Simulation summary

| Compound | Case | Theory | Remark | Mean length of the bonds involved in the stretch [Å] |
|---|---|---|---|---|
| hydroxylated (-111)-oriented monoclinic HfO2 surface with 2.3 × 10¹⁴ terminal and 2.3 × 10¹⁴ bridging OH per cm² | band of the O-H stretch of OH bonded to Hf (one mode per cell) at the reacting site after the step O-H* + O-Hf(OH)3* → (O)2Hf(OH)2* + H2O (earlier: HfCl4 binds at O-H and loses Cl as HCl, then H2O replaces the grafted group's Cl with OH, releasing HCl (three times)), in-plane cell area of 1.3 nm² | rev-vdW-DF2 | the product may have lower forms | 0.964 |